- a-InGaZnO₄ obtained at a quenching rate of 270 K ps⁻¹, Ga atom (bonded to 4 O; 3.50 Å from the defect) at an O vacancy (charge +2; the missing O was bonded to 3 In; nearest metals In at 2.3 Å, In at 2.5 Å, In at 2.7 Å, In at 3.2 Å and Ga at 3.5 Å): LAK on r2SCAN geometries (remark: such values missed their lab check; a learned potential made the glass) quadrupole coupling C_Q of ⁷¹Ga 19.8 MHz